| crystal | symmetry | method | remark | result |
|---|---|---|---|---|
| Co3Pb2S2 | R-3m | SevenNet-l3i5 (machine-learned potential) | - | stiffness matrix element C44 31.07 GPa; Poisson's ratio ν_H in the Hill approximation 0.340; v_L (polycrystal) 3.620 km/s; transverse elastic wave velocity in the polycrystal 1.783 km/s; Debye temperature (elastic) 230.9 K |
| Ba2FeNbO6 | P4/mmm | PET-OMat-S (machine-learned potential) | not the ground state | stiffness matrix element C44 93.01 GPa |
| VB | Fm-3m | LDA | - | stiffness matrix element C44 116.0 GPa; Poisson's ratio ν_H in the Hill approximation 0.242; v_L (polycrystal) 9.354 km/s; transverse elastic wave velocity in the polycrystal 5.460 km/s; Debye temperature (elastic) 856.8 K |
| rhombohedral Ta3W4 intermetallic | R3, #146 | PET-MAD-S 1.6 (machine-learned potential) | - | stiffness matrix element C44 80.94 GPa; Poisson's ratio ν_H in the Hill approximation 0.312; v_L (polycrystal) 4.093 km/s; transverse elastic wave velocity in the polycrystal 2.140 km/s; Debye temperature (elastic) 278.7 K |